Computed values

| compound | space group | case | theory | result |
|---|---|---|---|---|
| FeNiB2 | - | (010)-oriented slab, about 7 Å thick (on the ordered crystal's own axes), with Pd for the outermost Fe | DFT (PBE) | net moment 0.11 μB/atom |
| calcium metal | - | (110)-oriented slab, about 10 Å thick, with Ba for the outermost Ca | DFT (PBEsol) | density of states within about 0.2 eV of the Fermi level 1.565 states/eV per atom |
| Sr3SeTe2 | #187 | - | DFT (LDA) | calculated widest gap near the Fermi level 1.846 eV; calculated gap between filled and empty levels 1.846 eV |
| rhodium aluminide | - | (110)-oriented slab, about 8 Å thick, with Fe for the outermost Al | DFT (PBE) | mean distance to the nearest neighbour 2.554 Å; height between the outermost atoms 6.444 Å; distance from a replaced site to the nearest atom of the rest of the film 2.612 Å |
| Fe3Au5 | #10 | - | PET-OMat-S (machine-learned potential) | energy of formation 0.18 eV/atom |
| Ti2WMoSi4 | #25 | neutral vacant Si site (next to 2 Mo, 6 Si, 2 Ti and 2 W), 32-atom cell | DFT (PBEsol) | density of states within about 0.4 eV of the Fermi level 0.549 states/eV per atom |
| ε-InSe | P-6m2 | sheet, 3 layers | PET-OMat-S+D3(BJ) (machine-learned potential) | cleavage energy 0.32 J/m2 |
| Mg2ZnO3 | P-3m1 | N substituting for O (next to 1 Mg and 4 Zn), 4.17% N | DFT (r2SCAN) | net spin moment of the cell 1 μB; largest spin moment on one atom 0.506 μB |
| Ta3Nb2VN6 | P-6 | - | PET-OMat-S (machine-learned potential) | shear modulus (Hill average) 153.8 GPa; Young's modulus (Hill average) 391.1 GPa; elastic constant C11 468.1 GPa; elastic constant C12 215.0 GPa; elastic constant C13 153.9 GPa; elastic constant C33 592.3 GPa |
| LiVO2 | #166 | (11-20) surface, 6.9 Å film | AM05 | density of states within about 0.2 eV of the Fermi level 0.532 states/eV per atom |
| h-MgO | P63/mmc | (10-10) surface, 18.3 Å film | DFT (PBE) | mean distance to the nearest neighbour 2.016 Å; distance between the film's outermost nuclei 16.20 Å; shortest distance between two atoms 1.977 Å |
| HfZr3O8 | #25 | substitutional Bi on the Zr site (site 1 of 2), 1 in 6 | DFT (PBE) | lattice constant a 3.657 Å; lattice constant b 7.278 Å; lattice constant c 5.342 Å; mean distance from the doped site to its 4 nearest neighbours 2.221 Å; change in volume per atom 3.316 % |